Computed values

ωB97M-V/SMD//B3LYP-D4 predicts that the fourth transition state in the aqueous cleavage of the Si-O bond of SiF3-OHf(OH)3 (a cluster model of a silicate of Hf) by water (3 further explicit waters, in pure water, associative path; at this point: H transfer) has a Wiberg bond order (WBO) of the silicon–oxygen bond to the leaving group of 0.45, an IAO charge on the central Si atom of 1.95 e and an IAO atomic charge on the departing O atom of -0.83 e. ωB97M-V/SMD//B3LYP-D4 gives the first transition state in the aqueous cleavage of the Sn-O bond of SnF3-OSi(OH)3 (a cluster model of a silicate of Sn) by HF with H3O⁺ (3 further explicit waters, etchant at 1 mol/L, its parts already together, a path on which the metal first binds the new group; at this point: Sn-F forms and H transfer) a Wiberg bond order (WBO) of the tin–oxygen bond to the leaving group of 0.57, an IAO charge on the central Sn atom of 2.08 e, an IAO atomic charge on the departing O atom of -1.03 e and a WBI(Sn–F, forming) of 0.23. LAK on r²SCAN geometries predicts that an O atom (bonded to 1 In and 3 Zn; 3.26 Å from the defect) at an O vacancy holding one H (charge +1; as H on metal; the missing O was bonded to 1 Ga and 2 Zn; nearest metals Ga at 1.8 Å, Zn at 2.1 Å, Zn at 2.8 Å, Zn at 3.2 Å and Zn at 3.3 Å) in amorphous In-Ga-Zn oxide (In:Ga:Zn = 1:1:4) (remark: such values missed their lab check; a learned potential made the glass) has a ¹⁷O quadrupolar coupling constant C_Q of 3.39 MHz. HISS predicts that a V_O defect in the vicinity of the interface between a-Al$_2$O$_3$ and the (11$\bar{2}$0) surface of ZnO (molecular O$_2$ reference state, Fermi level at E$_v$ of ZnO, site bonded to 3 Al lying 5.3 Å into amorphous Al$_2$O$_3$ from interface 1) (remark: one site in one model; includes a wider rearrangement of the stack; not converged with the cell's size; a lower structure may be missing; not checked against measurements) has an E$_f$ (q = +2) of -1.95 eV. LAK on r²SCAN geometries gives an O atom (bonded to 4 In; 3.12 Å from the defect) at interstitial H (charge +1; as a hydroxyl; nearest metals In at 2.4 Å, In at 2.7 Å, In at 2.7 Å, In at 2.8 Å and In at 2.8 Å) in In$_2$O$_3$ (amorphous) (remark: such values missed their lab check; a learned potential made the glass) a ¹⁷O quadrupolar coupling constant C_Q of -1.12 MHz. optB86b-vdW on r²SCAN geometries predicts that tin diffusing by the vacancy mechanism in hexagonal NTa in #189 (substitutional on the Ta site, paired with V_Ta) (remark: not checked against measurements; may not be converged with the cell's size) has a binding energy of the solute–vacancy pair (positive values mean binding) of -0.13 eV. transition-state theory on PBEsol with r²SCAN+rVV10's prefactor predicts that a single Pb adatom on Au(111) (remark: the same calculation in r2SCAN+rVV10 missed its lab check on barriers) has a surface-diffusion hop rate per path, lowest-barrier direction, 25 °C of 1.9e+10 s⁻¹ and a surface-diffusion hop rate per path, lowest-barrier direction, 100 °C of 4.3e+10 s⁻¹. PBEsol ΔSCF on r²SCAN+rVV10 geometries gives a surface Al atom (bonded to 3 O, and to O of the adsorbate; 0.5 Å above the adsorbate-free surface's top heavy atom) beside intact adsorbed HCHO on bare α-Al2O3(0001) (coverage 0.73 per nm²) a binding energy offset of the aluminum 2p3/2 photoemission peak from the substrate's own peak of -0.08 eV.